{"formula": "tetragonal Co1 Fe1 La1 Si2", "sg": "I4̄m2, #119", "xc": "r2SCAN meta-GGA", "total magnetic moment per atom [μB/atom]": 0.00}
{"formula": "monoclinic O4 Pb1 Sn1", "sg": "P2/c, #13", "xc": "r2SCAN+rVV10", "total magnetic moment per atom [μB/atom]": 0.00}
{"formula": "monoclinic ordered GeSe₀.₅S₀.₅", "sg": "P2₁/m, #11", "xc": "r2SCAN+D4", "total magnetic moment per atom [μB/atom]": 0.00}
{"formula": "tetragonal Co2 Ru1 Sb3 Zr3", "sg": "I4̄m2, #119", "xc": "DFT-LDA", "total magnetic moment per atom [μB/atom]": 0.00}
{"formula": "trigonal Cl1 Y5", "sg": "P3̄m1, #164", "xc": "r2SCAN meta-GGA", "remark": "the magnetic order is undecided", "total magnetic moment per atom [μB/atom]": 0.00}
{"formula": "rhombohedral plutonium monosulfide", "sg": "R3̄m, #166", "xc": "r2SCAN meta-GGA", "total magnetic moment per atom [μB/atom]": 0.00}
{"formula": "tetragonal Cu1 Ga1 Pt2", "sg": "P4/mmm, #123", "xc": "r2SCAN meta-GGA", "total magnetic moment per atom [μB/atom]": 0.00}
{"formula": "KYCu2P2", "sg": "P-3m1", "xc": "r2SCAN meta-GGA", "total magnetic moment per atom [μB/atom]": 0.00}
{"formula": "Na2SnF6", "sg": "P-31m", "xc": "r2SCAN meta-GGA", "total magnetic moment per atom [μB/atom]": 0.00}
{"formula": "rhombohedral Ca3 Pd2", "sg": "R3̄, #148", "xc": "r2SCAN meta-GGA", "total magnetic moment per atom [μB/atom]": 0.00}
{"formula": "monoclinic Li3 O5 Tc1", "sg": "P2₁/m, #11", "xc": "r2SCAN+rVV10", "total magnetic moment per atom [μB/atom]": 0.00}
{"formula": "Li2PtSi3", "sg": "P63/mmc", "xc": "BEEF-vdW", "total magnetic moment per atom [μB/atom]": 0.00}
{"formula": "triclinic Al3 Cu1 Te5", "sg": "P1, #1", "xc": "r2SCAN meta-GGA", "total magnetic moment per atom [μB/atom]": 0.00}
{"formula": "tetragonal Hf3 K1 Sb2", "sg": "P4/mmm, #123", "xc": "r2SCAN+rVV10", "total magnetic moment per atom [μB/atom]": 0.00}
{"formula": "hexagonal Ga4 Mo2 Zr3", "sg": "P6₃/mcm, #193", "xc": "r2SCAN meta-GGA", "total magnetic moment per atom [μB/atom]": 0.00}
{"formula": "SnGeS4", "sg": "C2/m", "xc": "r2SCAN+rVV10", "total magnetic moment per atom [μB/atom]": 0.00}